Calculated properties

POBrF2 in Pnma | r²SCAN+rVV10 | net magnetization: 0.00 μB/atom